First-principles data

crystal & case & theory & remark & optical (vertical) transition level ε$_{opt}$(+2→+1) with respect to the valence band maximum of amorphous InGa$_{3}$Zn$_{2}$O$_{8}$ [eV] & relaxation energy after the vertical transition from charge +2 to +1 [eV] & optical (vertical) transition level ε$_{opt}$(+1→+2) with respect to the valence band maximum of amorphous InGa$_{3}$Zn$_{2}$O$_{8}$ [eV] & relaxation energy after the vertical transition from charge +1 to +2 [eV] & ΔQ = (Σ m$_{i}$ ΔR_i²)^½ between charge states +2 and +1 [amu^½ Å] \\
\hline
Mo substituting for Al near the a-Al$_{2}$O$_{3}$/a-InGa$_{3}$Zn$_{2}$O$_{8}$ interface & z = 0.0 Å into a-InGa$_{3}$Zn$_{2}$O$_{8}$ (z = 0 at interface 1), bonding neighbors: 5 O & HSE06 & one site in one model; the glass itself may hold the carrier; includes rebonding & 3.63 & 1.17 & 1.15 & 1.31 & 4.4 \\